When CsAc2CuS4 (space group #63) is calculated with r2SCAN+rVV10, the density is 5.58 g/cm³, the energy above competing phases is 3 meV/atom and the cohesive energy is 5.06 eV/atom.

When ZnMnF4 (space group #30) is calculated with r2SCAN+U, the density is 4.49 g/cm³.

When Li11Co7Mn2O20 (space group #2) is calculated with r2SCAN+U, the density is 4.74 g/cm³ and the energy above competing phases is 22 meV/atom.

Measurements on Na3PO4 (P-421c) find a cohesive energy of 3550.7 kJ/mol, or 4.6 eV per atom (enthalpy of atomisation at 298.15 K). When tribasic sodium phosphate (space group #31) is calculated with r2SCAN, the density is 2.51 g/cm³, the energy above competing phases is 13 meV/atom and the cohesive energy is 4.60 eV/atom.